[r²SCAN] cubic Lu13Pd6 (No. 204): net spin moment = 0.2 μ_B/atom